Within DFT-HSE06, CaMg28ZnCr2O32 (Fmmm) (remark: the magnetic order is undecided) is found to have a largest atomic moment of 3.07 μB, a magnetisation of 0.00 T and a lead of parallel spins over the best other order of -12 meV per magnetic atom.
Within r2SCAN+rVV10, a (310)-oriented In4BiTe2 surface (I4_1/amd, No. 141) is found to have a surface energy of 0.37 J/m².